Relaxed structures from a DFT study of these cases:
- Cu in place of one Ti atom 0.2 Å below the Si/Ti-terminated Ti5Si3(0001) surface
- Cu in place of one Ti atom 1.1 Å below the Si/Ti-terminated Ti5Si3(0001) surface
- Cu in place of one Ti atom 3.8 Å below the Si/Ti-terminated Ti5Si3(0001) surface
- Cu in place of one Ti atom 5.1 Å below the Si/Ti-terminated Ti5Si3(0001) surface

They can include metastable forms, forms that only their symmetry keeps from distorting, and reference structures, such as a clean host or a free molecule. Many lattices were held, and may come from another functional. Learned potentials proposed many of the starting structures, and made any amorphous part.

A slab (1 Cu, 18 Si and 27 Ti atoms), relaxed in rev-vdW-DF2 with the first 16 atoms held:
46
Lattice="7.4436 0 0 -3.7218 6.4463 0 0 0 26.3" pbc="T T F"
Si 2.915 0 5.5
Ti 5.585 0 5.5
Ti 0.929 1.609 5.5
Si -1.458 2.524 5.5
Si 2.264 3.922 5.5
Ti -2.793 4.837 5.5
Ti 3.722 2.149 6.776
Ti 0 4.298 6.776
Ti 1.858 0 8.052
Si 4.529 0 8.052
Ti -0.929 1.609 8.052
Si 1.458 2.524 8.052
Si -2.264 3.922 8.052
Ti 2.793 4.837 8.052
Ti 3.722 2.149 9.328
Ti 0 4.298 9.328
Si 2.923 0 10.605
Ti 5.597 0 10.61
Ti 0.924 1.598 10.605
Si -1.46 2.531 10.603
Si 2.262 3.916 10.603
Ti -2.798 4.849 10.605
Ti 3.725 2.15 11.875
Ti 0.003 4.297 11.875
Si 1.461 2.53 13.15
Si -2.261 3.917 13.149
Ti 1.849 0 13.151
Si 4.512 0 13.168
Ti 6.518 1.597 13.153
Ti 2.796 4.85 13.153
Ti 3.721 2.159 14.445
Ti -0.001 4.288 14.445
Si 2.969 0 15.691
Ti 5.614 0 15.683
Ti 0.901 1.596 15.654
Si -1.476 2.565 15.721
Si 2.245 3.882 15.721
Ti 4.623 4.85 15.654
Ti 3.747 2.137 17.165
Ti 0.026 4.31 17.165
Cu 1.724 0.001 17.839
Ti -0.89 1.603 18.074
Ti 2.831 4.845 18.074
Si 1.496 2.482 18.234
Si -2.226 3.965 18.233
Si 4.63 0.001 18.258

A slab (1 Cu, 18 Si and 27 Ti atoms), relaxed in rev-vdW-DF2 with the first 16 atoms held:
46
Lattice="7.4436 0 0 -3.7218 6.4463 0 0 0 26.3" pbc="T T F"
Si 2.915 0 5.5
Ti 5.585 0 5.5
Ti 0.929 1.609 5.5
Si -1.458 2.524 5.5
Si 2.264 3.922 5.5
Ti -2.793 4.837 5.5
Ti 3.722 2.149 6.776
Ti 0 4.298 6.776
Ti 1.858 0 8.052
Si 4.529 0 8.052
Ti -0.929 1.609 8.052
Si 1.458 2.524 8.052
Si -2.264 3.922 8.052
Ti 2.793 4.837 8.052
Ti 3.722 2.149 9.328
Ti 0 4.298 9.328
Ti 5.6 0.001 10.601
Ti 0.923 1.596 10.601
Si -1.459 2.535 10.604
Si 2.255 3.915 10.604
Ti 4.642 4.849 10.6
Si -0.797 6.442 10.604
Ti 3.722 2.149 11.87
Ti 0 4.298 11.886
Si 1.452 2.532 13.147
Si -2.255 3.923 13.147
Si 0.803 6.438 13.148
Ti 1.846 0.004 13.153
Ti 6.517 1.597 13.153
Ti 2.802 4.846 13.153
Ti 3.722 2.149 14.413
Ti 0 4.297 14.483
Si 2.948 0.025 15.699
Ti 0.913 1.589 15.676
Si 5.948 2.54 15.7
Si 2.27 3.882 15.7
Ti -2.802 4.862 15.676
Ti 1.89 6.443 15.676
Ti 3.721 2.149 17.131
Cu 0 4.298 17.227
Ti 1.826 0.038 18.068
Ti 6.497 1.563 18.069
Ti 2.842 4.846 18.069
Si 1.443 2.548 18.199
Si -2.237 3.922 18.2
Si 0.793 6.423 18.199

A slab (1 Cu, 18 Si and 27 Ti atoms), relaxed in rev-vdW-DF2 with the first 16 atoms held:
46
Lattice="7.4436 0 0 -3.7218 6.4463 0 0 0 26.3" pbc="T T F"
Si 2.915 0 5.5
Ti 5.585 0 5.5
Ti 0.929 1.609 5.5
Si -1.458 2.524 5.5
Si 2.264 3.922 5.5
Ti -2.793 4.837 5.5
Ti 3.722 2.149 6.776
Ti 0 4.298 6.776
Ti 1.858 0 8.052
Si 4.529 0 8.052
Ti -0.929 1.609 8.052
Si 1.458 2.524 8.052
Si -2.264 3.922 8.052
Ti 2.793 4.837 8.052
Ti 3.722 2.149 9.328
Ti 0 4.298 9.328
Ti 5.601 0.001 10.612
Ti 0.922 1.596 10.611
Si -1.454 2.531 10.601
Si 2.257 3.922 10.601
Ti -2.801 4.85 10.611
Si -0.803 6.441 10.601
Ti 3.722 2.149 11.867
Ti 0 4.298 11.886
Ti 1.838 0.012 13.141
Ti 6.515 1.586 13.14
Ti 2.813 4.849 13.141
Si 1.458 2.544 13.174
Si -2.248 3.912 13.175
Si 0.789 6.437 13.175
Ti 3.722 2.149 14.42
Cu 0 4.298 14.49
Si -1.474 2.571 15.641
Si 2.232 3.885 15.642
Si -0.759 6.437 15.641
Ti 5.638 0.018 15.679
Ti 0.918 1.555 15.679
Ti 4.609 4.874 15.679
Ti 3.722 2.149 17.138
Ti 0 4.298 17.13
Ti 1.886 0.001 18.024
Ti -0.943 1.633 18.023
Ti 2.779 4.813 18.024
Si 1.432 2.49 18.259
Si -2.282 3.962 18.259
Si 0.85 6.442 18.259

A slab (1 Cu, 18 Si and 27 Ti atoms), relaxed in rev-vdW-DF2 with the first 16 atoms held:
46
Lattice="7.4436 0 0 -3.7218 6.4463 0 0 0 26.3" pbc="T T F"
Si 2.915 0 5.5
Ti 5.585 0 5.5
Ti 0.929 1.609 5.5
Si -1.458 2.524 5.5
Si 2.264 3.922 5.5
Ti -2.793 4.837 5.5
Ti 3.722 2.149 6.776
Ti 0 4.298 6.776
Ti 1.858 0 8.052
Si 4.529 0 8.052
Ti -0.929 1.609 8.052
Si 1.458 2.524 8.052
Si -2.264 3.922 8.052
Ti 2.793 4.837 8.052
Ti 3.722 2.149 9.328
Ti 0 4.298 9.328
Si 2.945 0 10.582
Ti 5.591 0 10.601
Ti 0.92 1.579 10.599
Si -1.457 2.531 10.6
Si 2.264 3.916 10.6
Ti -2.802 4.867 10.599
Ti 3.739 2.156 11.874
Ti 0.017 4.291 11.874
Si 4.534 0 13.129
Cu 1.857 0 13.165
Ti -0.902 1.566 13.155
Si 1.488 2.534 13.163
Si -2.234 3.913 13.163
Ti 2.819 4.88 13.155
Ti 3.736 2.128 14.433
Ti 0.015 4.318 14.433
Ti 5.619 0 15.659
Ti 0.92 1.562 15.704
Si -1.462 2.553 15.682
Si 2.26 3.894 15.682
Ti -2.802 4.884 15.704
Si 2.997 0 15.774
Ti 3.731 2.191 17.141
Ti 0.008 4.256 17.141
Ti 1.886 0 18.116
Ti -0.934 1.617 18.072
Ti 2.787 4.829 18.072
Si 4.545 0 18.206
Si 1.446 2.484 18.286
Si -2.276 3.963 18.287
